DFT results

Compound  Space group  Method  Result
orthorhombic Ba2BiSb  Amm2  r2SCAN+rVV10  ε_2^inter(0.5 eV) 4.7; ε_2^inter(0.75 eV) 2.5; ε_2^inter(1 eV) 3.8; ε_2^inter(1.25 eV) 4.3; ε_2^inter(1.5 eV) 3.4; ε_2^inter(2 eV) 10
SrScAsH2  Cmcm  r2SCAN meta-GGA  Sr 4d projected DOS at the Fermi level (states/eV per Sr atom) 0.001; Sc 3d projected DOS at the Fermi level (states/eV per Sc atom) 0.010; As 4s projected DOS at the Fermi level (states/eV per As atom) 0.00; As 4p projected DOS at the Fermi level (states/eV per As atom) 0.011; H 1s projected DOS at the Fermi level (states/eV per H atom) 0.001
hexagonal CuZn3  P6_3/mmc  r2SCAN meta-GGA  free-carrier plasma frequency 9.08 eV; root mean square (RMS) electron velocity on the Fermi surface 14.1 ×10⁵ m/s; ρλ 8.58 ×10⁻¹⁶ Ω m²; minimum plasma frequency 8.95 eV; largest principal plasma frequency 9.15 eV; electrical resistivity times electron mean free path (ρ·λ) for transport along the best axis 8.49 ×10⁻¹⁶ Ω m²
monoclinic SrLaY2S4  P2/m  r2SCAN meta-GGA  Y–S nearest-neighbor distance 2.78 angstrom; Sr–S nearest-neighbor distance 2.94 angstrom; La–S nearest-neighbor distance 2.95 angstrom
monoclinic K2USb2Se6  C2/m  r2SCAN+rVV10 shifted to the HSE06 gap  refractive index along c* at a wavelength of 589 nm 2.52; RI at 589 nm (vibration direction 13° from b) 3.05; real part of the refractive index at 589 nm with the electric field 13° off the a axis 3.11
La12Co6Ga  Im-3  r2SCAN meta-GGA  electric field gradient V_zz at La -7.11 ×10²¹ V/m²; (V_xx − V_yy)/V_zz at the La site 0.99; unsigned quadrupole coupling constant (QCC) of La 35.4 MHz; highest-frequency La NQR line 6.79 MHz; electric field gradient V_zz at Co -3.17 ×10²¹ V/m²; (V_xx − V_yy)/V_zz at the Co site 0.08
C18H18N4O10S2  P-1  r2SCAN+rVV10  2p-projected electron count per C site in the occupied bands 2.8; VBM-referenced center of mass of the occupied C 2p partial DOS -4.25 eV; 1s-projected electron count per H site in the occupied bands 0.6; VBM-referenced center of mass of the occupied H 1s partial DOS -5.87 eV; 2p-projected electron count per O site in the occupied bands 4.7; VBM-referenced center of mass of the occupied O 2p partial DOS -2.80 eV
monoclinic BaBi2S4  Cc  r2SCAN+rVV10  formation energy -1.03 eV/atom
orthorhombic NpP2S7  Fddd  r2SCAN+rVV10  formation energy -0.76 eV/atom
monoclinic LaAgSe2  P2_1/c  HSE06 hybrid DFT  calculated electronic band gap 1.75 eV
MnPd5Cu2  I4/mmm  r2SCAN meta-GGA  magnetic moment per atom 0.00 μ_B/atom
rhombohedral Ni2IrPd  R-3m  r2SCAN meta-GGA  magnitude of the spin contribution to the nickel magnetic moment in the presence of SOC 0.85 μ_B; magnitude of the spin contribution to the palladium magnetic moment in the presence of SOC 0.20 μ_B
B2 ScRh  Pm-3m  r2SCAN meta-GGA  CIELAB lightness L* 74; color coordinate a* 8; b* value 21; C*_ab 22
orthorhombic Fr2CrSe2  Ibam  r2SCAN+rVV10  3d-projected electron count per Cr site in the occupied bands 4.8; VBM-referenced center of mass of the occupied Cr 3d partial DOS -1.45 eV; 4p-projected electron count per Se site in the occupied bands 5.1; VBM-referenced center of mass of the occupied Se 4p partial DOS -2.48 eV
tetragonal La2Pt4Zn3Ga  P-4m2  r2SCAN meta-GGA  5d-projected electron count per La site in the occupied bands 2.2; normalized first moment of the occupied La 5d projected density of states about E_F -2.95 eV; 4f-projected electron count per La site in the occupied bands 0.2; normalized first moment of the occupied La 4f projected density of states about E_F -2.22 eV; 5d-projected electron count per Pt site in the occupied bands 9.1; normalized first moment of the occupied Pt 5d projected density of states about E_F -3.46 eV
orthorhombic TaFe4B2  Cmmm  r2SCAN meta-GGA  cell volume per atom 10.5 Å³/atom
orthorhombic Ca2Ag2In  Immm  r2SCAN meta-GGA  cell volume per atom 25.2 Å³/atom
orthorhombic Rh5ZnGa6  Immm  r2SCAN meta-GGA  unscreened intraband plasma energy 4.63 eV; lowest bare plasma energy over all polarisations 3.14 eV; lowest plasmon frequency 16.88 eV; solar absorptance α_s (opaque) 45 %; VLT (10 nm film) 30 %; bandwidth of hyperbolic dispersion 0.00 eV
monoclinic CaV4O8  C2/m  r2SCAN+U  formation energy -2.59 eV/atom
orthorhombic Rb2GeSb2  Ibam  r2SCAN+rVV10  energy above the hull (EAH) 46 meV/atom; cohesive energy 2.67 eV/atom; crystal density 4.10 g/cm3; E_form (SOC) -0.411 eV/atom
monoclinic Ce2TaWN6  P2_1/c  r2SCAN meta-GGA  5d-projected electron count per W site in the occupied bands 3.4; normalized first moment of the occupied W 5d projected density of states about E_F -5.10 eV; 2p-projected electron count per N site in the occupied bands 4.0; normalized first moment of the occupied N 2p projected density of states about E_F -3.76 eV
CrTi3S6  R-3  r2SCAN meta-GGA  resistivity × MFP, worst axis 98.3 ×10⁻¹⁶ Ω m²
hexagonal ThAgSn  P6_3/mmc  r2SCAN meta-GGA  Th 6d projected DOS at the Fermi level (states/eV per Th atom) 1.04; Th 5f projected DOS at the Fermi level (states/eV per Th atom) 0.25; Ag 4d projected DOS at the Fermi level (states/eV per Ag atom) 0.043; Sn 5s projected DOS at the Fermi level (states/eV per Sn atom) 0.008; Sn 5p projected DOS at the Fermi level (states/eV per Sn atom) 0.12
tetragonal ScRhCu2  I4/mmm  r2SCAN meta-GGA  formation energy -0.47 eV/atom